{"compound": "diamond cubic Si", "space_group": "Fd-3m", "system": "interstitial C next to interstitial F, net spin 1 μB at charge 0 and 0 μB at charge -1", "method": "HISS", "remark": "such barriers missed their lab check, and real ones can be far lower", "classical electron capture barrier at charge 0 from the configuration coordinate diagram [eV]": 0.16, "nonradiative electron capture barrier in the Marcus approximation, charge state 0 before capture [eV]": 0.16, "Marcus-theory energy barrier to hole capture, initial charge -1 [eV]": 1.30}
{"compound": "TiTaN2", "space_group": "I41/amd, #141", "system": "bound H–vacancy pair, with the vacancy on the Ti site,, H coordinated to 1 N, host N in off-lattice positions", "method": "PBEsol on rescaled r2SCAN geometries", "remark": "not checked against measurements; the real crystal is probably full of vacancies, unlike this ideal one", "ZPE-uncorrected E_bind(H_i–vacancy) with attraction taken as positive [eV]": 1.44, "vacancy trap binding energy for the hydrogen interstitial (attraction positive, r2SCAN ZPVE included) [eV]": 1.38}
{"compound": "In-adatom-stabilized clean InN(0001)-(2×2) surface", "system": "reaction Ga(CH3)3(g) → Ga(CH3)2* + CH3* (dissociative adsorption; Ga(CH3)2 goes to the In adatom and CH3 to the In rest atom) at an adatom and the nearest rest atom (bare In and bare In), 1.30 nm² supercell", "method": "RPBE//r2SCAN+rVV10", "remark": "not checked against measurements; its electronic state is in doubt", "reaction energy relative to the separated reactants [eV]": 0.01}
{"compound": "amorphous In-Zn oxide (In:Zn = 1:3)", "system": "Zn atom (bonded to 4 O at 1.97 to 2.02 Å), defect-free, quenched sample 7", "method": "LAK on r2SCAN geometries", "remark": "such values missed their lab check; a learned potential made the glass; the sign means little, as η is near 1", "⁶⁷Zn NQCC (C_Q) [MHz]": 12.1}
{"compound": "Ta substituting for Al at the Σ5 (310)[001] symmetric tilt grain boundary in IrAl with the CsCl structure", "system": "1 solute atom per 0.85 nm²", "method": "GGA-PBEsol", "remark": "not checked against measurements", "solute segregation energy to the energetically preferred site from a substitutional site in bulk IrAl (negative if bound) [eV]": -1.56}
{"compound": "the reaction Mo(C6H6)2* → Mo(cyclo[CCHCHCHCHCH])(C6H6)* + H* on Mo(321) precovered with 6.6 CO per nm²", "system": "1.67 nm² cell", "method": "harmonic transition-state theory on RPBE//rev-vdW-DF2", "remark": "a bond is so stretched that an adsorbate may be little more than its pieces; may be too fast, as any rise to the separated fragments isn't counted; the reactant is unbound in this method, so this means little", "base-10 logarithm of the forward reaction rate constant in s⁻¹ at 200 °C": 6.6, "base-10 logarithm of the forward reaction rate constant in s⁻¹ at 300 °C": 7.8, "base-10 logarithm of the forward reaction rate constant in s⁻¹ at 400 °C": 8.7}
{"compound": "amorphous InGaZnO_x (In/Ga/Zn molar ratio 1/4/1)", "system": "Zn atom (bonded to 5 O at 1.95 to 2.22 Å), no defects, quench #4", "method": "LAK on r2SCAN geometries", "remark": "such values missed their lab check; a learned potential made the glass", "⁶⁷Zn NQCC (C_Q) [MHz]": 21.2}
{"compound": "RuAl/Hf0.5Zr0.5O2/RuAl capacitor (polar Pca2_1 (001) film, (110) electrodes, short-circuited)", "system": "8 cation planes thick, ordered alloy, CsCl-type RuAl strained to fit the film, abrupt single-domain model, polarization counted from cubic fluorite, with 1/2 F added for each outermost cation at its top interface", "method": "RPBE on r2SCAN+rVV10 geometries", "remark": "not checked against measurements", "shift in the average of the top and bottom electron barriers on switching the polarization from down to up [eV]": 0.27, "energy asymmetry between the polar states, E(P_up) − E(P_down) [J/m^2]": -0.29}
{"compound": "the reaction Ni(Me-amd)2* + O* → Ni(CH3NC(CH3)NCH2)(Me-amd)* + OH* on Ni(111)", "system": "Me-amd: N,N'-dimethylacetamidinate", "method": "RPBE//rev-vdW-DF2", "remark": "the barrier may be too low, as DFT didn't follow the whole path", "activation energy relative to the separately adsorbed reactants [eV]": 1.23}
{"compound": "amorphous InGaZnO_x (In/Ga/Zn molar ratio 2/1/3)", "system": "O atom (bonded to 2 In and 2 Zn; 3.14 Å from the defect) at an O vacancy holding one H (charge +1; as H on metal; the missing O was bonded to 1 Ga and 3 Zn; nearest metals Zn at 1.8 Å, Zn at 2.0 Å, Zn at 2.3 Å, Ga at 2.9 Å and Zn at 3.4 Å)", "method": "LAK on r2SCAN geometries", "remark": "such values missed their lab check; a learned potential made the glass", "C_Q (e²qQ/h) of ¹⁷O [MHz]": 1.41}
{"compound": "low-cristobalite SiO2(101) carrying 4.9 single (Q³) SiOH groups per 100 Å²", "system": "reaction O-SiMeCl2* + NH3 → O-SiMeCl(NH2)* + HCl (co-reactant's ligand exchange; following O-H* + SiMeCl3 → O-SiMeCl2* + HCl; the grafted Si is bonded to one O of the surface), cell area 1.63 nm²", "method": "HSE06-D3(BJ)//r2SCAN+rVV10 with a ωB97M-V cluster correction", "remark": "not checked against measurements", "binding energy of the reactant to the surface (negative if bound) [eV]": -0.66, "ΔE_rxn (separated reactants → separated products) [eV]": 0.18, "pre-desorption reaction energy E_rxn (vs. separated reactants) [eV]": -0.21, "volatile by-product desorption energy [eV]": 0.39}
{"compound": "HfO2/SiO2 bilayer on (001)-oriented Si0.75Ge0.25 epitaxially strained to the Si lattice", "system": "O atom (bonded to 2 Si at 1.61 to 1.63 Å with an angle of 159°; 2.3 Å from the defect's centre; 0.1 Å into the Si0.75Ge0.25 from the Si0.75Ge0.25/SiO2 interface at the channel's lower face) at a Si dangling bond (backed by two Ge and one O) with added S (charge 0; spin moment 1 μB; 0.8 Å into the amorphous SiO2 from the Si0.75Ge0.25/SiO2 interface at the channel's lower face) in a stack", "method": "PBEsol ΔSCF on HSE06 geometries", "remark": "atoms' shifts narrowly missed their lab check; one small model of the interface; the alloy is an ordered stand-in; includes this model's interface dipole", "initial-state ΔE_B of O 1s relative to the mean line in amorphous SiO2 on the channel's upper surface without the defect [eV]": -0.42, "final-state effect on the O 1s core-level shift relative to the mean O 1s line of pristine amorphous SiO2 on the channel's upper face [eV]": -1.27}
{"compound": "metal-ferroelectric-metal stack of (001)-oriented P4mm PbZr0.5Ti0.5O3 and Cr(001) electrodes at zero bias", "system": "16 cation planes thick, ending in (Zr,Ti)O2 below and PbO above, ordered alloy, bcc Cr strained to fit the film, abrupt single-domain model, polarized toward the top interface, at the interface that the polarization points toward", "method": "r2SCAN+rVV10", "remark": "not checked against measurements", "film–electrode spacing, measured from the outermost cations to the first electrode plane [Å]": 2.18, "intralayer buckling of the electrode's 1st layer [Å]": 0.45, "total Bader charge in the interface-side half of the electrode slab [e/nm²]": 1.67, "mean Bader charge on the outermost oxygen atoms of the film [e]": -1.26, "greatest out-of-plane protrusion of the film's O atoms past its interfacial cation layer [Å]": -0.01}
{"compound": "bare TiO2-terminated tetragonal SrTiO3(001) after adsorption of 7.4 HF per nm²", "system": "1.21 nm² supercell", "method": "r2SCAN+rVV10", "remark": "a rebuilt layer, which a real surface needn't reach; from a provisional projection", "⟨ICOHP⟩ of intact Ti–O back bonds, before modification, surface Ti sites taking up 2 added F [eV]": -4.86, "post-modification mean ICOHP of surviving back bonds to O at surface Ti bonded to 2 added F [eV]": -4.78}
{"compound": "aqueous reaction H3PO4 + In(OH)2(NHInF2(H2O))(H2O) → P(O)(OH)2(OInF2(H2O)) + In(OH)2(NH2)(H2O)", "system": "1 M undissociated species in pure water, implicit solvent only", "method": "DLPNO-CCSD(T)/CBS//B3LYP-D4 plus ωB97M-V/SMD solvation", "remark": "checked against only a few measurements", "Δ_rG(25 °C) [kJ/mol]": -26.5}
{"compound": "sinoite (disilicon dinitride oxide)", "system": "boron–carbon defect pair (B_Si–C_N), charge -1, spin 1/2, about C1 symmetry, nucleus: Si with 1 O at 1.64 Å, 2 N at 1.73 to 1.74 Å and 1 C at 1.81 Å, 1.81 Å from the atom with the most spin", "method": "HSE", "atomic spin population (Voronoi partitioning) [electrons]": 0.025, "spin-up minus spin-down s occupation in the atom's PAW sphere [electrons]": -0.004, "spin-up minus spin-down p occupation in the atom's PAW sphere [electrons]": -0.003, "d-projected spin magnetization within the atom's PAW sphere [electrons]": 0.010}
{"compound": "amorphous InGaZnO_x (In/Ga/Zn molar ratio 1/3/6)", "system": "H atom (neighbours Ga at 1.64 Å (which has 3 O), In at 2.06 Å (5 O); nearest O at 2.52 and 2.70 Å) at an O vacancy with one H 2.8 Å away (charge 0; as H on metal; the missing O was bonded to 2 In, 1 Ga and 1 Zn; the metals nearest to the vacant site are In at 1.2 Å, Zn at 1.9 Å, Ga at 2.5 Å, In at 3.2 Å and Zn at 3.4 Å)", "method": "LAK on r2SCAN geometries", "remark": "a learned potential made the glass; it may ionize in a larger cell; this form is never the stable one in HSE06", "s-like net spin within the atom's PAW radius [electrons]": 0.005}
{"compound": "SiH2Cl2 adsorbed on Ru/Si-terminated CsCl-type RuSi(110) precovered with 3.1 PF3 per nm²", "system": "supercell area of 0.97 nm²", "method": "rev-vdW-DF2", "remark": "it may split as it lands", "shortest Si–Ru bond length between adsorbate and surface [Å]": 2.37, "shortest H–Ru bond length between adsorbate and surface [Å]": 1.66, "Cl–Si bond length in the adsorbate [Å]": 2.07, "maximum Si-H bond length within the adsorbate [Å]": 1.87}
{"compound": "amorphous-phase HfAl2O5", "system": "reaction Al-O + HCl → Al-Cl + H-O of one molecule with one Al-O bond, single typical site: bond length 1.85 Å, Al under attack with 4 O neighbors, departing O with 3 Al neighbors and angles to the bond of 119° and 121°", "method": "PBE0-D3(BJ) on r2SCAN+rVV10 geometries", "remark": "the same calculation in r2SCAN+rVV10 missed its lab check on reaction energies; a learned potential made the glass; other bonds change too; the search is unsure in glasses with a metal; the molecule falls apart with no barrier; includes a lasting rearrangement of the glass", "energy of the product minus that of the free molecule plus the empty glass [eV]": 1.42}
{"compound": "amorphous-phase La2O3", "system": "one He atom, at the minimum-energy site of one simulation cell, centre 2.63 Å from the closest atom of the guest-free glass, closest contact He···O = 2.67 Å", "method": "PBE0-D3(BJ) on r2SCAN+rVV10 geometries", "remark": "not checked against measurements; a learned potential made the glass; a structure isn't fully relaxed", "solution energy E_sol (gas-phase reference, negative = bound) [eV]": 0.07}
{"compound": "ZnF2(110) surface", "system": "reaction Zn(tfac)* + F* → Zn vacancy + ZnF(tfac)(g) (tfac = trifluoroacetylacetonate) at a top Zn atom (originally bonded to 5 F), 1.65 nm² supercell", "method": "r2SCAN+rVV10", "remark": "not checked against measurements", "desorption energy of the volatile etch product [eV]": 3.95}
{"compound": "4H-silicon carbide", "system": "ruthenium interstitial defect, 4H polytype, charge -1, spin 1/2, about C1 symmetry, nucleus: Si with 4 C at 1.86 to 2.01 Å and 1 Ru at 2.28 Å, 2.28 Å from the atom with the most spin", "method": "HSE", "remark": "the isotropic part lacks core polarization", "isotropic ²⁹Si hyperfine parameter A_iso [MHz]": 15.1, "b(²⁹Si) (A∥ = a + 2b) [MHz]": -0.71}
{"compound": "ruthenium metal", "space_group": "P63/mmc, #194", "system": "interstitial O paired with Ta substituting for Ru, 96 atoms in the defect-free supercell", "method": "r²SCAN", "Ta–O interatomic distance (most energetically favourable geometry identified) [Å]": 1.94}
{"compound": "amorphous In-Ga mixed oxide with a molar In-to-Ga ratio of 1:5", "system": "Ga atom (bonded to 4 O at 1.84 to 1.88 Å) (the lower in coupling of 2 such), no defects, quench #6", "method": "r2SCAN with semicore states", "remark": "such values missed their lab check; a learned potential made the glass", "⁷¹Ga quadrupole coupling C_Q (eQV_zz/h) [MHz]": 10.6}